1. O2/H:4H-SiC(000-1), with each top-layer C bonded to a single H, 1.02 intact molecules per nm²: r2SCAN+rVV10 (remark: the gap nearly closes, so it's sensitive to the cell and method; at best metastable, as a reacted form is lower in r2SCAN+rVV10) sum of the net atomic Bader charges over the adsorbate -0.01 e, adsorbate-induced shift of the vacuum level -0.01 eV, adsorbate spin magnetic moment from Hirshfeld partitioning (absolute value) 1.98 Bohr magnetons
2. Pd substituting for one Cu atom at a depth of 5.4 Å in Cu(100): rev-vdW-DF2 (remark: this method missed its lab check on pure metals) E_sub (Pd replacing Cu, solid Pd and Cu as references) -0.40 eV
3. (32-54) twin boundary of MoP with the WC structure: LAK + Landauer transport (remark: the same calculation in r2SCAN missed its lab check on pure metals' clean boundaries) RA 2.11 fΩ m², R̄ 58.3 %, Landauer–Büttiker conductance per unit area 0.2771 ×10¹⁵ S/m²
4. an extra Ge atom in silicon-rich hydrogenated amorphous silicon nitride (SiN:H) with 13% H, charge +4, Fermi level at mid-gap, mean over cells' lowest sites: HSE06 on r2SCAN geometries (remark: not checked against measurements; the glass is a bond-switching model) solution energy relative to a free germanium atom 3.48 eV
5. rhombohedral lanthanum aluminate (#167), Ag-for-Al substitution: DD-RSH-CAM FWHM at 300 K of the luminescence from electron capture by a centre of charge 0 0.76 eV
6. single Ti adatom on monolayer h-BN under 1.5% of biaxial tension: PBEsol (remark: the same calculation in r2SCAN+rVV10 missed its lab check on barriers; a closer site of lower spin may have been missed) lowest-barrier direction's hop activation energy 0.294 eV
7. (100)-(2×1) Si0.5Ge0.5 with one Cl on each dimer atom, etch step (*Ge)(*Si)GeCl2 + Cl(g) → (*Ge)GeCl3 + *Si• (Cl• breaking the Ge-Si back bond, from the Ge side; once the site has reacted with 1 Cl2), at a site where one Ge atom starts bonded to Cl at 2.18, Cl at 2.27, Si at 2.44, Ge at 2.53 Å, 1.22 nm² cell: RPBE//r2SCAN+rVV10 (remark: r2SCAN+rVV10 missed its lab check on barriers; includes the strain of a crowded layer; one random arrangement of the alloy; semilocal DFT tends to lower or remove radicals' barriers; the path was followed in a higher electronic state; the saddle may be that of another motion; without the halogen atom's spin-orbit coupling) transition-state energy relative to the separated reactants 0.39 eV
8. amorphous In-Ga-Zn-O (In:Ga:Zn = 1:2:1), O atom (bonded to 1 In, 1 Ga and 1 Zn at 1.79 to 2.14 Å), quenched structure 6, no defects: r2SCAN with semicore states (remark: such values missed their lab check; a learned potential made the glass) ¹⁷O quadrupolar coupling constant C_Q 5.85 MHz
9. bare Rh(111), band of the symmetric B-F stretch of F bonded to B (one mode per cell) at the reacting site before the step F* + BF2* → BF3 (earlier: BF3 dissociates at its bond to F), 1.0 nm² cell: rev-vdW-DF2 (remark: not checked against measurements) integrated IR absorption intensity per cell, polarised along the surface normal 130 km/mol
10. MgZnO2 (Pmc21) with 6.25% of the Mg sites occupied by Ce (1.3×10²¹ cm⁻³), long-range-ordered alloy, regularly spaced neutral dopants, constrained to the pristine r2SCAN cell, no SO coupling: LAK on r2SCAN geometries (remark: not checked against measurements) Fermi energy E_F above the conduction-band minimum (CBM) 1.038 eV
11. amorphous Si3N4 with 4.3 NH2 and 4.3 NH per nm², etch step (*N)3Si(NH2) + HF(g) + HF(g) → (*N)3SiF + HF(g) + NH3(g) (HF replacing NH2, with a second HF as the proton's relay), at a site where one Si atom starts bonded to N at 1.73, N at 1.73, N at 1.79, N at 1.79 Å, 1.16 nm² cell: r2SCAN+rVV10 (remark: not checked against measurements; a proton is already shared or passed in the adsorbed state; one patch of a glass that a learned potential made; one site of one small amorphous model; the surface is metastable, as it has a lower form) combined adsorption energy of the two reactant molecules before reaction (negative = exothermic) -1.90 eV
12. amorphous In-Ga-Zn-O (In:Ga:Zn = 1:3:2), Ga atom (bonded to 4 O at 1.83 to 1.85 Å) (the lower in coupling of 2 such), quenched structure 8, no defects: LAK on r2SCAN geometries (remark: such values missed their lab check; a learned potential made the glass) ⁷¹Ga QCC (C_Q) 11.3 MHz
13. a single Al adatom on monolayer MoS2 under 3% of biaxial tension: PBEsol (remark: the same calculation in r2SCAN+rVV10 missed its lab check on metal adatoms) E_b of the adatom relative to the free atom (negative = bound) -2.017 eV
14. antiparallel bilayer of CdI2-type PbBr2 in AbC CbA stacking, sites labeled bottom to top, uppercase for anions and lowercase for cations: rev-vdW-DF2 (remark: not checked against measurements; sensitive to the choice of valence shells) energy measured from that of the AbC AcB stacking sequence 78.57 meV per unit cell, interlayer spacing d (between the facing atomic planes) 3.793 Å
15. SiH2(NEt2)2 adsorbed on bare InP(110), 0.51 intact molecules per nm²: rev-vdW-DF2//r2SCAN+rVV10 (remark: the same calculation in r2SCAN+rVV10 missed its lab check) E_slab+ads − E_slab − E_ads,free -1.02 eV
16. monoclinic hafnium oxide, F-for-O substitution, Wyckoff position 4e, coordinated by 3 Hf and 1 O at an average distance of 2.19 Å: HSE06 (remark: a charge may not be stable; the host's gap may be too narrow; this method missed its lab check) (0/+1) level's depth below the conduction band minimum 0.20 eV, (-1/0) level's depth below the conduction band minimum 0.08 eV
17. monoclinic zirconia (#14), Ta–Sr complex (Ta_Zr–Sr_Zr), charge 0, spin 1/2, about C1 symmetry, nucleus: Sr with 7 O at 2.33 to 2.47 Å, part of the defect, 2.38 Å from the atom with the most spin: PBEsol on HSE06 geometries (remark: this charge is never the stable one) integrated spin magnetization in the atom's Voronoi volume 0.018 electrons
18. W36Si24C40 in the amorphous state, melt-quenched, frozen ions: PBEsol + Kubo-Greenwood (remark: the same calculation in r2SCAN missed its lab check on glasses; glasses richer in Si come out far too low; some light atoms bonded to each other; a learned potential made the glass) ρ(T → 0) 247 μΩ·cm
19. amorphous In-Ga-Zn-O (In:Ga:Zn = 4:1:1), 21 O atoms (those within 4 Å of the defect) at an O vacancy with one H 4.2 Å away (charge -1; as H on metal; the missing O was bonded to 1 In and 2 Ga; the metals nearest to the vacant site are Zn at 1.7 Å, In at 1.8 Å, In at 2.3 Å, In at 2.4 Å and Ga at 3.5 Å): r2SCAN (remark: not checked against measurements; a learned potential made the glass; metals trap two of the electrons, and in HSE06 such forms are almost never as stable as charge +1; without the cell's charged background, about 0.2 eV higher per unit of positive charge) average initial-state O 1s core-level binding energy shift relative to the same atoms in the defect-free structure -0.05 eV
20. TaP (tantalum phosphide) (#109), isolated 0.57 nm thick (001) slab, non-symmetric slab, 4 layers of atoms, tantalum-terminated upper face decorated with ordered fluorine adatoms (9 nm⁻²), at 300 K, current parallel to the more resistive <100> axis in the film plane: PBEsol on rescaled r2SCAN geometries (remark: not checked against measurements) ballistic Landauer conductance per width 2.61 G₀/nm, Sharvin conductance per unit cross section G_Sh/A 0.358 ×10¹⁵ S/m², ballistic conductance per unit area normalised by its bulk value 7.02, CRTA conductivity divided by the bulk value at identical τ 3.85
21. diamond cubic silicon, Ni–In complex (Ni_i–In_Si), lowest-energy configuration for each charge state: HSE06 ΔE_f (q = 0) at a hydrostatic volume change ΔV/V_0 = -1.5% 165 meV, ΔE_f (q = 0) at a hydrostatic volume change ΔV/V_0 = +1.5% -161 meV, strain-induced change in formation energy of the defect in charge state 0, most favourable orientation, (001) biaxial strain of -2% 180 meV, strain-induced change in formation energy of the defect in charge state 0, most favourable orientation, (001) biaxial strain of +2% -316 meV, formation enthalpy change of the defect in charge state 0 with uniaxial loading along [110] to -1% strain, preferred orientation 4 meV, formation enthalpy change of the defect in charge state 0 with uniaxial loading along [110] to +1% strain, preferred orientation -83 meV
22. vacancy-compensated Be-doped Pca2₁ ZrO2, Be on 3.12% of cation sites and vacancies on 1.56% of O sites, (001) thin film, in-plane biaxial strain -2%, one Zr31BeO63 quasirandom supercell, homogeneous ferroelectric switching along the Pbcm path in which O²⁻ penetrates the cation planes: LDA (remark: the same calculation in r2SCAN+rVV10 missed its lab check; real films switch at far lower fields) ideal coercive field from the steepest point of the switching energy profile, forward 20.0 MV/cm, homogeneous-switching coercive field from the path's steepest slope, backward 15.7 MV/cm
23. C (Fd-3m), S on C's site next to interstitial C, charge +2, C1 symmetry, local vibrational mode: the 3rd highest of 3 found about its light atoms, mostly of atoms other than the defect's C: r2SCAN Δω_harm (¹²C→¹³C at defect C) -3.6 1/cm
24. elementary step SiH2OCH(CH3)2* → CH3CH(CH3)O* + SiH2* on Ti5Si3(0001) with mixed Si/Ti termination: r2SCAN+rVV10//rev-vdW-DF2 (remark: the same calculation in rev-vdW-DF2 missed its lab check; run without spin, with rev-vdW-DF2's change with spin added; the program warned about an electronic state; the barrier may be too low, as DFT didn't follow the whole path) transition-state energy relative to the adsorbed reactant 0.60 eV
25. AlGa3P4 (#215), Zn-for-Al substitution, alloy with an ordered atomic arrangement: HSE06 nearest-neighbour Zn–P distance, charge state -1 2.36 Å, Zn displacement from the ideal lattice site, charge state -1 0.00 Å
26. amorphous In-Ga-Zn oxide (In:Ga:Zn = 2:3:1), In atom (with a share of the trapped electrons; neighbours O at 2.09, 2.16, 2.27 and 2.50 Å; nearest metal In at 2.92 Å; 1.61 Å from the defect) at an O vacancy holding one H (charge -1; as H on metal; the missing O was bonded to 2 In and 2 Ga; nearest metals In at 1.6 Å, In at 2.1 Å, Ga at 2.2 Å, Ga at 2.3 Å and Zn at 3.4 Å): r2SCAN (remark: a learned potential made the glass; metals trap two of the electrons, and in HSE06 such forms are almost never as stable as charge +1) additional s electron count in the atom's sphere compared with its defect-free value 0.11
27. the reaction Ru(C6H6)(chd)* → Ru(cyclo[CCHCHCHCHCH])(chd)* + H* on Al-terminated RuAl(100) precovered with 14.9 Al per nm², 1.61 nm² cell, chd: 1,3-cyclohexadiene: RPBE//rev-vdW-DF2 (remark: the layer is metastable) transition-state level on the energy profile, with the gas-phase reactant as zero 1.56 eV
28. zinc blende gallium arsenide, B–As complex (B_Ga–As_Ga), charge state +1, total spin 1/2, point group approx. Cs: r2SCAN on HSE06 geometries spin population summed over all As atoms 0.86 electrons, spin population summed over all B atoms 0.02 electrons, spin population summed over all Ga atoms 0.12 electrons
29. the gas-phase dissociative ionization e⁻ + ScCl3(thf) → ScCl3 + THF⁺ + 2 e⁻, thf: tetrahydrofuran: r2SCAN-D4//ωB97X-D3(BJ) (remark: not checked against measurements) thermodynamic threshold (T = 0 K) 10.56 eV
30. Ir(111) with no preadsorbed species, band of the Si-Cl stretch of Cl bonded to Ir and Si (mixed with the symmetric Ir-Si stretch of SiH bonded to Cl and two Ir; the higher in wavenumber of 2 such; one mode per cell) at the reacting site before the step SiH2Cl* → SiH2* + Cl* (earlier: SiH2Cl2 dissociates at its bond to Cl), lateral cell size 1.0 nm²: PBEsol (remark: one H had left the Si atom beforehand, which the equation doesn't show) mean length of the bonds involved in the stretch 2.162 Å
31. the product complex of the gas-phase ligand exchange RhCl3 + Ga(CH3)3 → Rh(CH3)Cl2 + Ga(CH3)2Cl, singlet: ωB97X-D3(BJ) d(Rh–Cl) for the bond broken by the reaction 2.72 Å, Mayer bond order of the reaction's scissile Rh–Cl bond 0.28, d(Ga–C) for the bond broken by the reaction 4.03 Å, Mayer bond order of the reaction's scissile Ga–C bond 0.00, Rh–C separation for the bond created by the reaction 2.00 Å, Mayer bond order of the Rh–C bond formed in the reaction 1.06
32. cubic-phase TaN (100) surface, bare before adsorption, with 5.2 × 10¹⁴ O atoms/cm² adsorbed, reaction 1/2 O2(g) → O(surface), lateral cell area of 0.77 nm²: RPBE//r2SCAN+rVV10 (remark: not checked against measurements; a rebuilt layer, which a real surface needn't reach; the starting surface has a lower form) mean differential reaction energy over the range from zero to this coverage -3.83 eV, average reaction energy from 2.6 per nm² to this coverage -4.06 eV